With DFT (PBEsol), we obtain for KSTl (Pnma) a heat of formation of -0.72 eV/atom.
With DFT (r2SCAN), we obtain for Mg3ZnSeSTe2 (Pm) (2 + 2 superlattice) a heat of formation of -1.12 eV/atom.
Calculations on AuCoCuIn (P42/mmc) with DFT (PBEsol) (remark: not the ground state; doubtful) yield a heat of formation of 0.05 eV/atom.
Calculations on Eu2FHLi2Te2 (P-4m2) (superlattice with a 1 + 1 repeat) with mBEEF (remark: doubtful: it includes the strain energy of another functional's geometry) yield a heat of formation of -1.77 eV/atom.
With PET-MAD-S 1.6 (machine-learned potential), we obtain for PtTa3 (Pm-3n) a heat of formation of -0.36 eV/atom.
With AM05, we obtain for AsTeY (Pnma) (remark: doubtful: it includes the strain energy of another functional's geometry) a heat of formation of -1.21 eV/atom.
With DFT (r2SCAN), we obtain for AsCuGeS (R3m) a heat of formation of -0.28 eV/atom.
Calculations on BiInSeTe (R-3m) (superlattice with a 2 + 2 repeat) with PET-OMAD-S+D3(BJ) (machine-learned potential) (remark: doubtful: it relaxed to a cell whose proportions differ from the given one's by over 8%) yield a heat of formation of -0.29 eV/atom.
Calculations on Pb5SnS6 (P4/mmm) with PET-MAD-S 1.6 (machine-learned potential) yield a heat of formation of -0.66 eV/atom.
Calculations on Rb2Pt3Se2S2 (Cmmm) (2 + 2 superlattice) with optB88-vdW yield a heat of formation of -0.81 eV/atom.
With hybrid DFT (HSE06), we obtain for YGaCO (P63mc) a heat of formation of -1.48 eV/atom.
Calculations on Co4CuMnSn2 (P4/mmm) (superlattice with a 2 + 2 repeat) with DFT (r2SCAN) (remark: doubtful: it relaxed to a cell whose proportions differ from the given one's by over 8%) yield a heat of formation of 0.09 eV/atom.